First-principles data

## Ba2Ag5Ga3 (P-4m2)
DFT-r2SCAN results
average volume of barium atoms by Bader partitioning: 26.9 Å^3
average volume of silver atoms by Bader partitioning: 23.7 Å^3
average volume of gallium atoms by Bader partitioning: 21.5 Å^3

## BaSr2Ag6 (P6/mmm)
DFT-r2SCAN results
average volume of barium atoms by Bader partitioning: 27.5 Å^3
average volume of strontium atoms by Bader partitioning: 21.2 Å^3
average volume of silver atoms by Bader partitioning: 29.8 Å^3